{"compound": "CaVO2", "space_group": "R-3m", "system": "start: r²SCAN", "method": "spin-polarised G0W0@r2SCAN", "r²SCAN-based G₀W₀ offset of the lowest unoccupied d level above the conduction band edge [eV]": 0.06}